compound, symmetry, theory, remark, mh* (harmonic average over directions) [m₀]
Al₄P₃As, "Amm2, orthorhombic", WC, -, 0.292
InGa3Al2N6, P-4m2, revPBE+D3, doubtful, 0.510
LaAlSc2O6, P-3m1, r2SCAN, -, 1.278
Al₂InSb₂As, "P3m1, trigonal", LDA, doubtful: the gap is so narrow that the bands may be inverted, 0.090